Task: estimate the DFT (r2SCAN) result for the neutral tin self-interstitial in ordered Sn0.5Ge0.5S0.5Se0.5 (R3m) (relative to the pure elements, supercell of 28 atoms).
Answer: defect formation energy 2.49 eV

Task: estimate the DFT-PBEsol result for a neutral silicon vacancy defect (next to 4 Si and 4 Zr) in C49 ZrSi2 (supercell size: 54 atoms, chemical potential limit: Si-rich).
Answer: defect formation energy 1.71 eV

Task: estimate the DFT-PBE result for a neutral boron vacancy defect in Mo3B2 (P4/mbm) (supercell size: 30 atoms, chemical potential limit: B-rich).
Answer: defect formation energy 1.44 eV

Q: What does DFT-PBEsol give for a neutral hydrogen interstitial in B1 InN (supercell size: 32 atoms, chemical potential limit: In-rich)?
A: The defect formation energy is 0.97 eV.

Task: estimate the PET-OMat-S (machine-learned potential) result for the neutral niobium self-interstitial in tetragonal NbLaO4 (relative to the pure elements, supercell of 24 atoms).
Answer: defect formation energy 2.92 eV

Q: What does MACE-MPA-0 (machine-learned potential) give for a neutral Os vacancy in Os (P63/mmc) (36-atom cell, from the pure elements)?
A: The defect formation energy is 3.06 eV.

Q: What does DFT (r2SCAN) give for a neutral selenium vacancy defect in HgCd2SeTe2 (P3m1) (relative to the pure elements, supercell of 24 atoms)?
A: The defect formation energy is 2.87 eV.

Q: What does DFT-PBEsol give for a neutral tantalum antisite on the aluminum site (next to 8 Al, 3 Nb and 1 Ta) in ordered Ta0.5Nb0.5Al3 (C2/m) (relative to the pure elements, supercell of 24 atoms)?
A: The defect formation energy is 1.84 eV.

Task: estimate the DFT-PBE result for a neutral hydrogen interstitial in ordered Ga0.5Al0.5As (Cm) (relative to the pure elements, supercell of 32 atoms) (remark: doubtful: it includes the strain energy of another functional's geometry).
Answer: defect formation energy 1.72 eV

Q: What does DFT (r2SCAN) give for a neutral Co vacancy in Heusler Co2MnGa (Fm-3m) (32-atom cell, from the pure elements) (remark: doubtful: it includes the strain energy of another functional's geometry)?
A: The defect formation energy is 1.12 eV.

Task: estimate the SevenNet-0 (machine-learned potential) result for a neutral P vacancy in Pt10GaAlP2 (Pmmm) (28-atom cell, from the pure elements).
Answer: defect formation energy 2.16 eV

Task: estimate the DFT-PBE result for a neutral tin antisite on the silicon site (next to 1 Si and 3 Sn) in SnSi2 (P3m1) (supercell size: 24 atoms, chemical potential limit: Si-rich) (remark: doubtful).
Answer: defect formation energy -0.03 eV

Q: What does PET-OMAD-S (machine-learned potential) give for a neutral sulfur vacancy defect (site 3 of 4) in W3NbS8 (P-6m2) (relative to the pure elements, supercell of 36 atoms) (remark: doubtful: it includes the strain energy of another functional's geometry)?
A: The defect formation energy is 3.45 eV.

Task: estimate the DFT (LDA) result for a neutral zinc antisite on the cadmium site (site 3 of 3) in Zn3Cd3S5Se (P3m1) (relative to the pure elements, supercell of 36 atoms).
Answer: defect formation energy -0.62 eV

Q: What does PBE+D3(BJ) give for a neutral sulfur antisite on the selenium site (site 1 of 2) in ordered PtS0.5SeTe0.5 (P3m1) (relative to the pure elements, supercell of 24 atoms)?
A: The defect formation energy is 0.00 eV.

Task: estimate the DFT-PBEsol result for a neutral tungsten antisite on the titanium site in W2TiCN2 (P-6m2) (relative to the pure elements, supercell of 24 atoms).
Answer: defect formation energy 2.22 eV